Calculated properties

α-cristobalite SiO2(101) slab with 4.9 single Si–OH groups per square nanometer of surface, reaction O-H* + SiCl4 + NMe3 → O-SiCl3* + NMe3·HCl (first ligand exchange), A_cell = 1.63 nm² | transition-state theory on HSE06-D3(BJ)//r²SCAN+rVV10 (remark: r2SCAN+rVV10 missed its lab check on barriers; a lower path may exist) | log10 k for the surface reaction of the adsorbed reactant (k in s⁻¹, 100 °C) 1.1 | log10 k for the surface reaction of the adsorbed reactant (k in s⁻¹, 200 °C) 3.2 | log10 k for the surface reaction of the adsorbed reactant (k in s⁻¹, 300 °C) 4.6 | log10 k for the surface reaction of the adsorbed reactant (k in s⁻¹, 400 °C) 5.6
monoclinic HfO2 (P21/c), Nb on Hf's site next to interstitial H, charge 0, atom: O with 1 Nb at 1.96 Å and 2 Hf at 2.09 to 2.18 Å, 2.0 Å from the defect | r²SCAN | ground-state q_Bader(O) -1.23 e | Δq_Bader(O) relative to the pristine bulk 0.06 e
GaAs(110) surface carrying 3.0 adsorbed fluorine atoms per nm², with no adsorbates beforehand, removal of one surface atom as AsF3(g), 1.35 nm² slab cell | rev-vdW-DF2//r²SCAN+rVV10 (remark: not checked against measurements; a rebuilt layer, which a real surface needn't reach; an upper bound) | ΔE_removal at the most favorable site found, with any ligands drawn from the surface 3.69 eV
Br-adsorbed W(110) (θ = 1.2 Br/nm², initially adsorbate-free surface), reaction HBr(g) → Br(surface) + 1/2 H2(g), 0.85 nm² slab cell | r²SCAN+rVV10 (remark: this method missed its lab check) | avg. reaction energy, zero to current coverage -2.38 eV